Simulation summary

## wurtzite AlN with Sc on an Al site and O on an N site, paired, at the 180° domain wall on (21-30), kinked IDB*, kink spacing 2½ cells, migrating by kink motion, charge state +1, defect at fractional coordinates (0.333, 0.667, 0) and (-0.333, 0.333, 0) of the nonpolar parent cell, one defect per 82 Å² of wall
r2SCAN+rVV10 results
shortest bond length of Sc at its most favourable position at the domain wall: 1.99 Å
Q_B(Sc), lowest-energy site at the wall: 1.91 e
shortest bond length of O at its most favourable position at the domain wall: 1.87 Å
Q_B(O), lowest-energy site at the wall: -1.72 e
minimum bond length at Sc in the domain where the defect is lowest in energy: 2.01 Å
Bader atomic charge of Sc in the domain where it is most stable: 1.90 e